Cl impurity in the Σ7 (0001) twist GB of hcp Ru, Ru-site substitution at the site of greatest compression, GB area per solute 1.33 nm²
functional: r2SCAN meta-GGA
remark: this method missed its lab check
energy change on moving the solute from a substitutional site in bulk Ru to the segregation site: -0.26 eV

gas-phase dissociative ionization e⁻ + PH(NMe2) → P(NMe2) + H⁺ + 2 e⁻
functional: CCSD(T)//ωB97X-D3(BJ)
remark: not checked against measurements; spin-contaminated
thermodynamic energy threshold E_thr at 0 K: 16.72 eV